DFT results

## KCd2InSe4 [I-42m], +3% biaxial strain in the (001) plane, other dimensions held
HSE06 hybrid DFT results
remark: doubtful: it relaxed to a cell whose proportions differ from the given one's by over 8%; without LO-TO splitting
highest phonon wavenumber at q = 0 (without LO–TO splitting): 197 cm-1